Simulation summary

## Co4AgNi in No. 187
DFT-r2SCAN results
transverse speed of sound in a polycrystal: 2.850 km/s
elastic Debye temperature: 416.7 K